Simulation summary

## AlB6N4P3 in R3m, #160
SCAN+rVV10 results
remark: doubtful: the gap is so narrow that the bands may be crossed or inverted
computed min. direct gap: 1.331 eV

## TiNbCuAl5 in P4/mmm, #123
r2SCAN results
a: 3.800 angstrom
lattice parameter c: 8.562 angstrom
theoretical density: 4.556 g/cc
⟨dNN⟩: 2.687 angstrom

## Ga4BAs3Sb2 in R3m, #160
PET-OMat-S (machine-learned potential) results
remark: without LO-TO splitting
maximum zone-center phonon frequency (no LO-TO splitting): 589 cm⁻¹

## α′-CoFe, +1.2% biaxial strain in the (110) plane
PBEsol results
electronic DOS in a window of about ±0.2 eV centered on the Fermi energy: 0.785 states/eV per atom
mean Fermi velocity ⟨vF⟩: 3.713 10⁵ m/s
spin polarization P close to the Fermi level: -59.73 %
maximum site-projected spin moment: 2.789 μB
E_strain: 4.242 meV/atom
mean in-plane stress (negative in compression): 5.011 GPa
measured: unstrained CoFe (Pm-3m): ordered moment 2.9 μB (for Fe, ordered alloy, neutron diffraction and magnetometer)